Simulation summary

* Mo<sub>3</sub>Re<sub>2</sub>S<sub>7</sub>Te<sub>3</sub> (space group Cm), atomically thin sheet, 1 monolayer: rVV10 E<sub>f</sub> -0.42 eV atom⁻¹